With SevenNet-l3i5 (machine-learned potential), we obtain for N substituting for O (6-fold site) in Ba3SrNb2O9 [P-3m1] (1 in 18) an energy of substitution of 4.90 eV.

Calculations on Sn-site Pb in ordered Au3Sn0.5Ge0.5 [Pmm2, orthorhombic] (1/4 substitution) with PET-OMAD-S (machine-learned potential) (remark: doubtful: it relaxed to a cell whose proportions differ from the given one's by over 8%) yield an energy of substitution of 0.60 eV.

With PBEsol, we obtain for S-site As in ZnGaPS [R3m, rhombohedral] (1/7 substitution) an energy of substitution of 2.29 eV.

Calculations on Al substituting for In (6-fold site) in Ni3In2S2 [R-3m] (1 in 8) with PBE yield an energy of substitution of -0.01 eV.